DFT results

Formula; Case; Method; Remark; Result
MFM capacitor at V = 0 (film: Pca21 ZrO2 (111), both electrodes: Ru (0001)); 6 cation planes thick, hcp Ru strained to fit the film, abrupt single-domain model, polarization counted from cubic fluorite, polarized from bottom to top, with one O vacancy just above cation plane 4 from the bottom (by its place in the cubic fluorite), on a site that is fourfold in the bulk, one per 46 Å², neutral cell; PBEsol with a finer k-mesh on r2SCAN+rVV10 geometries; not checked against measurements; vacancy formation energy (relative to O2 at 0 K, uncorrected) 5.87 eV
MFM capacitor at V = 0 (film: Pca21 HfO2 (111), both electrodes: Ru (0001)); 6 cation planes thick, hcp Ru strained to fit the film, abrupt single-domain model, polarization counted from cubic fluorite, polarized from bottom to top, with one O vacancy just under cation plane 6 from the bottom (by its place in the cubic fluorite), on a site that is fourfold in the bulk, one per 45 Å², neutral cell; RPBE on r2SCAN+rVV10 geometries; "not checked against measurements; the vacancy moved to another sort of site, and these values are for that one"; vacancy formation energy (relative to O2 at 0 K, uncorrected) 3.53 eV
wurtzite-type AlN(0001) layer contacted on both sides by grounded MoSi2(110) electrodes; 8 cation planes thick, tetragonal MoSi2 strained to fit the film, abrupt single-domain model, polarized from bottom to top, with one N vacancy in the outermost layer at the top interface, one per 75 Å², neutral cell; r2SCAN+rVV10; "not checked against measurements; an electrode reconstructed"; "vacancy formation energy (relative to N2 at 0 K, uncorrected) 3.81 eV; number of electrons that the defect gives the bottom electrode's own atoms (Bader) -0.02; number of electrons that the defect gives the top electrode's own atoms (Bader) 0.06"
a shorted capacitor of wurtzite Al0.67Sc0.33N (0001) between Mo(110) electrodes; 8 cation planes thick, ordered alloy with zigzag chains of the rarer cation, bcc Mo strained to fit the film, abrupt single-domain model, polarized from bottom to top, with one N vacancy in the outermost layer at the bottom interface, one per 83 Å², neutral cell; r2SCAN+rVV10; not checked against measurements; "vacancy formation energy (relative to N2 at 0 K, uncorrected) 2.59 eV; number of electrons that the defect gives the bottom electrode's own atoms (Bader) 1.02; number of electrons that the defect gives the top electrode's own atoms (Bader) 0.00"